Computed values

Cs2Br2ClF3 (space group P3m1) by DFT (PBEsol) (remark: doubtful) => hole effective mass m_h* harmonically averaged over directions 6.182 m₀
Ba3SiS5 (space group P-43m) by DFT (PBEsol) => strong-absorption onset (α = 10 μm⁻¹) 3.233 eV, optical reflectivity at a wavelength of 589 nm 17.87 %, optical constant n at 589 nm 2.464, optical constant k at λ = 589 nm 0.000, optical constant n at 193 nm 2.092, optical constant k at λ = 193 nm 1.825
MgHg2Se3 (space group Imm2), (100)-oriented surface, 10.8 Å thick film by DFT (PBEsol) => computed lowest direct band-gap energy E_dir 0.955 eV
Ba3SrCu4O6 (space group P1) by HSE06 hybrid DFT => ΔE_f -1.79 eV/atom
Rb2MnSe2 (space group Ibam), Cu substituting for Mn, 1 in 6 by PBEsol+DMFT (remark: not the ground state) => long-time d-shell moment in the paramagnet (maximum over sites) 4.779 μB, maximum short-time (τ = 0) d-shell moment 4.802 μB
Sc5CN4 (space group I4/m), neutral N vacancy, 30-atom cell by HSE12s (remark: doubtful: the average over energy may be far from the value at the Fermi level itself, and can even change the other way) => N(E) within ~0.4 eV of E_F 0.058 states/eV per atom
Ba2LaTaO6 (space group R-3), Ce substituting for Ba, 25% Ce by HSE06 hybrid DFT => computed maximum bandgap in the neighbourhood of the Fermi energy 2.310 eV, computed energy gap between occupied and unoccupied states 0.453 eV, total magnetic moment per cell 2 μB, largest local spin magnetic moment μ_spin 1.133 μB
ZrRh3Zn2 (space group P-3m1), vanadium atom occupying a zirconium lattice site, 1 of 6 replaced by r²SCAN+SOC (remark: doubtful: it includes the strain energy of another functional's geometry) => energy of substitution 1.21 eV
Mg2Cd5STe6 (space group Cm), neutral magnesium antisite on the cadmium site (MgCd) (site 1 of 5), pure-element reservoirs, 28-atom supercell by DFT (PBEsol) => energy of formation -1.17 eV
InGa2B2Sb5 (space group Cm) by DFT (PBEsol) => cell parameter a 7.096 Å, cell length b 4.097 Å, unit cell dimension c 17.44 Å
Zr2NiGe2 (space group C2/m), (001)-oriented surface, 8.5 Å thick film by PET-OMat-S (machine-learned potential) => surface energy σ 1.55 J/m²
Rb3NaAu2BiSb (space group Pm) by HSE06 hybrid DFT => energy of mixing ΔE_mix (reference states: Rb3NaAu2Sb2 and Rb3NaAu2Bi2, both in space group Pm) 2.823 meV/atom
Si3GeC2 (space group Cmc2_1) by DFT-LDA => hole effective mass m_h* harmonically averaged over directions 0.594 m₀, energy of mixing ΔE_mix (reference states: SiC and SiGe, both in space group P63mc) 219.4 meV/atom
Fe2Al3Si (space group Fd-3m), platinum atom occupying an iron lattice site (PtFe), 1 of 8 replaced by r2SCAN meta-GGA (remark: doubtful: the cells may be in different spin or electronic states, so their differences needn't come from the stated change) => cell parameter a 10.78 Å, doped-site bond distance d_avg, averaged over the 12 nearest neighbours 2.644 Å, change in cell volume per atom 3.209 %
YSbS3 (space group P21/m), (010) surface, 8.1 Å film by r2SCAN meta-GGA => electron affinity (EA) 3.91 eV
NaZr2AsTe2 (space group R-3m), tantalum atom occupying a zirconium lattice site (TaZr), 1 of 8 replaced by MS0 (remark: doubtful: it includes the strain energy of another functional's geometry) => energy of substitution 2.24 eV
Mg3WN3 (space group Cmcm), oxygen atom occupying a nitrogen lattice site (ON) (site 1 of 2), 16.7% O-doped by r2SCAN meta-GGA => cell parameter a 8.221 Å, cell length b 9.244 Å, unit cell dimension c 4.331 Å, change in cell volume per atom 2.450 %
HfNi2Si2 (space group P4/nmm), zirconium atom occupying a hafnium lattice site (ZrHf), 1 of 8 replaced by r2SCAN meta-GGA => cell parameter a 3.702 Å, unit cell dimension c 9.718 Å, doped-site bond distance d_avg, averaged over the 16 nearest neighbours 2.954 Å, change in cell volume per atom 0.191 %
LuFe4Ge2, slab model of the (100) surface, thickness: approx. 10 Å by HSE06 hybrid DFT (remark: doubtful) => work function φ 4.52 eV
Fr4RbBr5 (space group Immm) by HSE06 hybrid DFT => V/N 50.7 A^3/atom
Cu2SiSe3 (space group Cc), (010) surface, 17.4 Å film by DFT (PBEsol) => E_vac − E_VBM 5.08 eV
LuPtP (space group P-6m2) by BLYP => N(E) within ~0.2 eV of E_F 0.362 states/eV per atom, ⟨v_F⟩ 5.711 10⁵ m/s
Au5Zn2Ga2, (001) film, about 10 Å thick (on the ordered crystal's own axes), with Cu for the outermost Au by DFT-LDA => computed energy band gap 0.00 eV
GaAl5N5P (space group Cm), neutral missing aluminum atom (VAl) (site 2 of 5), pure-element reservoirs, 36-atom supercell by HSE06 hybrid DFT (remark: doubtful: it includes the strain energy of another functional's geometry) => energy of formation 2.85 eV